First-principles data

| crystal | space group | case | functional | result | expt. |
|---|---|---|---|---|---|
| ordered Sr₀.₆Ca₀.₄O | C2/m | - | DFT-r2SCAN | calculated least direct gap 4.06 eV | - |
| Nb3Zn | Pm-3n | (211) surface | DFT-r2SCAN | surface energy 2.05 J/m2 | - |
| Co₂Ni₂SeS₇ | P1 | - | DFT-r2SCAN | formation energy -0.41 eV/atom | - |
| GaNi₃As₃ | P-1 | - | r2SCAN+rVV10 | density 7.61 g/cm³; energy above competing phases 87 meV/atom; cohesive energy 4.12 eV/atom; states at Fermi level 0.44 per eV per atom | - |
| Sr8Co3MnGa4As4O12 | P-42m | - | DFT-r2SCAN | bulk modulus 95 GPa | - |
| Lu2CuFeO5 | Pmn21 | - | r2SCAN+U | shear modulus 46 GPa; Young's modulus 126 GPa | - |
| BiAlMnSc₂ | P1 | - | r2SCAN+rVV10 | volume 22.2 Å³/atom | - |
| MgIrAs2Se6 | C2/m | - | r2SCAN+rVV10 | formation energy -0.38 eV/atom | - |
| TiAlYSrO₆ | Pc | - | DFT-HSE06 | calculated least direct gap 4.87 eV; calculated band gap with spin-orbit coupling 4.86 eV | - |
| LiBaLaTeO6 | R3 | (0001) surface | r2SCAN+rVV10 | surface energy 1.00 J/m2 | - |
| FeF₃ | P6₃/mmc | - | r2SCAN+U | density 2.89 g/cm³; energy above competing phases 125 meV/atom | FeF3 (R-3c): density = 3.52 g/cm³ (293 K) |
| NiCo₃Sb₄ | P-3m1 | - | DFT-r2SCAN | volume 16.8 Å³/atom | - |
| orthorhombic PtSi | Pnma | - | DFT-r2SCAN | density 12.29 g/cm³; energy above competing phases -32 meV/atom; cohesive energy 5.86 eV/atom; states at Fermi level 0.22 per eV per atom | density = 12.394 g/cm³ (MnP type, X-ray density) |
| Lu2SnO4 | C2/c | - | PET-MAD, harmonic, on a structure that the potential relaxed and DFT didn't | lowest optical phonon at Γ (negative if imaginary) by a learned potential 68 cm⁻¹; highest phonon at Γ without the LO shift by a learned potential 657 cm⁻¹; lowest phonon among the waves that double the cell (negative if imaginary) by a learned potential 32 cm⁻¹; most imaginary phonon (negative, or 0 if there is none) by a learned potential 0 cm⁻¹; top of the phonon spectrum by a learned potential 667 cm⁻¹; mean phonon frequency by a learned potential 291 cm⁻¹ | - |
| Ta₂B₂C(20-23) surface | P-6m2 | - | DFT-r2SCAN | surface energy 3.20 J/m2 | - |
| Cu₄IrMn₃ | R-3m | - | DFT-r2SCAN | bulk modulus 149 GPa | - |
| ZnSnN2 | Pmc21 | - | r2SCAN+rVV10 | volume 13.3 Å³/atom | - |
| Ru₂FeCuO₆ | R3 | - | r2SCAN+U | calculated band gap 0.00 eV | - |
| ordered In₀.₆Al₀.₄N | Pna2₁ | - | DFT-r2SCAN | volume 13.2 Å³/atom | - |
| Mn3Zn | P4/nmm | - | DFT-r2SCAN | formation energy -0.07 eV/atom | - |
| MgFeGeVO6 | P1 | - | r2SCAN+U | formation energy -2.24 eV/atom | - |
| LaLuCu2O6 | Pmn21 | - | r2SCAN+U | volume 11.9 Å³/atom | - |
| Ti₂BiO₆ | P-1 | - | r2SCAN+rVV10 | calculated band gap 1.33 eV | - |
| FeIn2Se3S | P1 | - | r2SCAN+rVV10 | net magnetic moment 0.00 μB/atom | - |